DFT results

Within HSE06 hybrid DFT, Ni on Ti's site in anatase TiO2 (space group I41/amd) (charge +1, spin 1/2, about Cs symmetry, nucleus: Ni with 6 O at 1.84 to 1.88 Å, part of the defect, 1.84 Å from the atom with the most spin) (remark: transition-metal guests' couplings missed their lab check; a lower, rearranged state exists) is found to have a smallest-magnitude principal value of the ⁶¹Ni hyperfine tensor of 13.9 MHz, a nickel-61 hyperfine interaction tensor eigenvalue of second-largest magnitude of 15.5 MHz, a largest-magnitude principal value of the ⁶¹Ni hyperfine tensor of 25.4 MHz and a ⁶¹Ni core-polarisation contact hyperfine term of -2.23 MHz.